Calculated properties

| compound | space group | system | functional | remark | result |
|---|---|---|---|---|---|
| Mo15Ta | Pm-3m | - | DFT (PBEsol) | - | density of states within about 0.4 eV of the Fermi level 0.605 states/eV per atom |
| BGe2Ru2Sr | P4/mmm | neutral B vacancy (V_B), supercell size: 24 atoms | TASK | - | density of states within about 0.4 eV of the Fermi level 0.258 states/eV per atom |
| ThAsS | P4/nmm | neutral As vacancy, 24-atom cell | DFT (r2SCAN) | doubtful | density of states within about 0.4 eV of the Fermi level 0.393 states/eV per atom |
| AsBaCu | P63/mmc | - | DFT (r2SCAN) | - | density of states within about 0.4 eV of the Fermi level 0.120 states/eV per atom |
| AlPdTi | P63/mmc | - | DFT (r2SCAN) | - | density of states within about 0.4 eV of the Fermi level 0.688 states/eV per atom |
| Co2Y2Zn | P4/mbm | - | HISS | doubtful: it relaxed to a cell whose proportions differ from the given one's by over 8% | density of states within about 0.4 eV of the Fermi level 0.454 states/eV per atom |
| Pt3RuY4 | P4/mmm | - | r2SCAN+SOC | - | density of states within about 0.4 eV of the Fermi level 0.425 states/eV per atom |
| AgCu2Ni3Sn2 | P-4m2 | neutral Ag antisite on the Cu site (Ag_Cu), supercell size: 32 atoms | hybrid DFT (HSE06) | - | density of states within about 0.4 eV of the Fermi level 0.373 states/eV per atom |
| AsAu4Ge3Sr2 | C222 | Pb at the Ge position (Pb_Ge) (4-fold site), 1 out of 9 | r2SCAN+rVV10+SOC | - | density of states within about 0.4 eV of the Fermi level 0.358 states/eV per atom |
| Mo3Zn | Pm-3n | Al at the Zn position (Al_Zn), 1 out of 8 | hybrid DFT (HSE06) | - | density of states within about 0.4 eV of the Fermi level 0.459 states/eV per atom |
| keithconnite (Pd20Te7) | - | Fe at the Pd position (Fe_Pd) (site 1 of 4), 1 out of 20 | rev-vdW-DF2 | - | density of states within about 0.4 eV of the Fermi level 0.509 states/eV per atom; spin polarisation near the Fermi level -14.71 %; net spin moment of the cell 3.164 μB; largest spin moment on one atom 2.858 μB |
| CrNiPt2 | P4/mmm | - | GAM | - | density of states within about 0.4 eV of the Fermi level 1.370 states/eV per atom; spin polarisation near the Fermi level 34.84 %; largest spin moment on one atom 2.919 μB |
| AlSnS2 | R-3m | neutral C interstitial, 28-atom cell | hybrid DFT (HSE06) | - | density of states within about 0.4 eV of the Fermi level 0.116 states/eV per atom |
| Ga4Ir3PdY2 | C222 | Ru at the Ir position (Ru_Ir) (4-fold site), 1 out of 9 | HISS | - | density of states within about 0.4 eV of the Fermi level 0.386 states/eV per atom |
| Al5Ba4CaSn | P-6m2 | neutral Al vacancy (V_Al) (3-fold site), supercell size: 33 atoms | r2SCAN+SOC | doubtful: the average over energy may be far from the value at the Fermi level itself, and can even change the other way | density of states within about 0.4 eV of the Fermi level 0.331 states/eV per atom |
| Ti8CO4 | P-4m2 | neutral Ti vacancy (next to 3 O), 26-atom cell | hybrid DFT (HSE06) | - | density of states within about 0.4 eV of the Fermi level 0.436 states/eV per atom |